Simulation summary

According to r2SCAN, SrMg2ZnIn in I4mm has a DOS at the Fermi level of 0.62 per eV per atom. At the r2SCAN level, intermetallic Sr2RhPtAl4 in Amm2 shows a DOS at the Fermi level of 0.44 per eV per atom. At the r2SCAN level, intermetallic HfCoAl4 in Pmma shows a DOS at the Fermi level of 0.57 per eV per atom. According to r2SCAN, NbCuZn in P21/m has a DOS at the Fermi level of 0.52 per eV per atom. According to r²SCAN+U, CePuI4 in Imma has a DOS at the Fermi level of 0.53 per eV per atom. At the r2SCAN level, Ti5Zn4Ga in P4/mmm shows a DOS at the Fermi level of 0.46 per eV per atom. At the r2SCAN level, intermetallic Y4RhAu3 in P4/mmm shows a DOS at the Fermi level of 0.56 per eV per atom. According to r2SCAN, Y2AgO2 (yttrium silver oxide) in I4/mmm has a DOS at the Fermi level of 0.17 per eV per atom. According to r²SCAN+rVV10, Ta2WTe6 (tantalum tungsten telluride) in C2/m has a DOS at the Fermi level of 0.27 per eV per atom. According to r2SCAN, intermetallic SrLa12Co6 in Im-3 has a DOS at the Fermi level of 0.78 per eV per atom. According to r2SCAN, intermetallic Sr2MgSn in Fm-3m has a DOS at the Fermi level of 0.28 per eV per atom. According to r2SCAN, intermetallic Pd5Cu4Au in P4/mmm has a DOS at the Fermi level of 0.59 per eV per atom. At the r2SCAN level, intermetallic Mg2Pd2In in P4/mbm shows a DOS at the Fermi level of 0.38 per eV per atom. According to r2SCAN, intermetallic PdPt4Ag4 in I4/mmm has a DOS at the Fermi level of 0.57 per eV per atom. According to r2SCAN, intermetallic Sr2PdSn in Amm2 has a DOS at the Fermi level of 0.60 per eV per atom. At the r2SCAN level, intermetallic Ti2Pt3Ga in P2/m shows a DOS at the Fermi level of 0.30 per eV per atom. At the r2SCAN level, intermetallic TiNb7 in I4/mmm shows a DOS at the Fermi level of 1.59 per eV per atom. According to r2SCAN, BaPtSi (barium platinum silicide) in P2_1/c has a DOS at the Fermi level of 0.37 per eV per atom. At the r2SCAN level, ZrTi3Mo2 in P4/mmm shows a DOS at the Fermi level of 1.55 per eV per atom. At the r2SCAN level, Gd2CuZnAs2O2 in P-4m2 shows a DOS at the Fermi level of 0.17 per eV per atom. According to r2SCAN, CeTcMnSi2 (cerium technetium manganese silicide) in I-4m2 has a DOS at the Fermi level of 0.59 per eV per atom. According to r2SCAN, Ti2Ga2Al in Cmc21 has a DOS at the Fermi level of 0.55 per eV per atom. According to r2SCAN, intermetallic Ti5Pd4Cu in Pmmm has a DOS at the Fermi level of 0.78 per eV per atom. According to r2SCAN, intermetallic FeCu2Zn in P4mm has a DOS at the Fermi level of 0.37 per eV per atom.